DFT results

r2SCAN meta-GGA predicts that Mg25Te2S23 (Immm, No. 71) has a crystal density of 2.86 g/cm3, an energy above the convex hull of competing phases of 89 meV per atom and a cohesive energy (E_coh) of 3.84 eV per atom. r2SCAN meta-GGA gives Ru2Fe3Mn3Zr2Sc2 (P-6m2, No. 187) a mean formation energy of a set of vacancies of 2.59 eV.